ZrNiSi2 (Pmn21, No. 31), +1.6% biaxial strain in the (001) plane; MACE-MPA-0 (machine-learned potential); volume 14.5 Å³ per atom
ordered Mg0.5Cd0.5S (R-3m, No. 166), -2.4% uniaxial strain along [11-20], other dimensions held; SevenNet-l3i5 (machine-learned potential); energy relative to the unstrained cell 4.318 meV/atom; uniaxial stress, positive in tension -3.022 GPa
ZnWO3 (R-3c), +1.5% uniaxial strain along [11-20], other dimensions held; PBE; theoretical band gap 0.00 eV
ordered W0.75Mo0.25O3 (P4, No. 75), -1% biaxial strain in the (001) plane; PW91+U (remark: doubtful); hole mass (harmonic mean over directions) 6.223 m_e
Ba2CuO2Cl (R-3m, No. 166), -2% biaxial strain in the (0001) plane; PBEsol (remark: without LO-TO splitting); highest zone-center phonon 648 cm⁻¹
PbSi2N4 (Cc, No. 9), on the lattice of GeSi2N4; HSE06@PBE; theoretical band gap 2.99 eV
CrFeB8 (C2/m, No. 12); LDA (remark: doubtful: it includes the strain energy of another functional's geometry); formation energy -0.29 eV per atom
cesium sodium lanthanum chloride (Cs2NaLaCl6) (P4/mmm, No. 123), at 8 GPa; PBEsol; volume 26.4 Å³ per atom
barium aluminum niobate (Ba2AlNbO6) (P4/mmm, No. 123); PBE; bulk modulus 151 GPa
ordered In0.25Al0.25Ga0.5P (Cm, No. 8); PBE; theoretical smallest direct gap 1.242 eV
Cs2FBr (P4/mmm, No. 123); PBEsol; volume 38.9 Å³ per atom
MgCd5Se3Te3 (P3m1); PBEsol; hole mass (harmonic mean over directions) 0.184 m_e; shear modulus (Hill average) 13.86 GPa; Young's modulus (Hill average) 37.65 GPa; elastic constant C11 64.67 GPa; elastic constant C12 37.36 GPa